Compound; Space group; Method; Result
Sr2Ga3Al; P-6m2; r2SCAN; "shear elastic modulus 34.9 GPa; elastic modulus (E) 83.7 GPa; Poisson ratio (ν) 0.20; ρ 4.34 g/cm^3; bulk modulus −V(∂P/∂V) 44.9 GPa; elastic anisotropy (universal index) 0.27"
BaMoF6; P-1; r2SCAN+U; local magnetic moment on Mo 1.10 μ_B
Mg4InGa; P4/mmm; r2SCAN; "L* 80; a* -12; color parameter b* -12; colour coordinate C* (CIELAB) 17"
Tl3NpBr7; Cm; r2SCAN+rVV10 shifted to the HSE06 gap; "index of refraction at 589 nm for light polarized 30° from the c-axis 2.34; refractive index nb at 589 nm 2.47; n (λ = 589 nm, E at 50° to a) 2.72"